Simulation summary

Ge11Pb [C222]
functional: GFN1-xTB (tight binding)
lowest optical phonon at the zone centre (negative if imaginary): 40.69 cm⁻¹

CoNi3Si4V4 [Pmm2]
functional: SevenNet-0 (machine-learned potential)
lowest optical phonon at the zone centre (negative if imaginary): -61.42 cm⁻¹